Calculated properties

When Zr–vacancy pair on the Si sublattice in ZrSi [Cmcm, no. 63] is calculated with r²SCAN (remark: this method missed its lab check on diffusion in compounds; a lower path may exist), the migration barrier along b is 4.48 eV and the activation energy for diffusion along b (formation + migration), stoichiometric crystal at 300 °C is 10.24 eV.

When an antipolar o-Hf₀.₅Zr₀.₅O₂ (100) film (Pbca, freestanding, 6 cation layers thick) (indices based on a 10.0 × 5.2 × 5.1 Å unit cell, layered Hf/Zr ordering, 1 adsorbed H₂O per face, 27 Å² surface cell) is calculated with PBEsol on r2SCAN+rVV10 geometries (remark: the same calculation in r2SCAN+rVV10 missed its lab check), the surface energy σ (mean of both faces, relative to the crystal and free H2O at 0 K) is 0.73 J m⁻² and the ΔE_ads per H₂O vs. the bare slab (exothermic if negative) is -1.823 eV.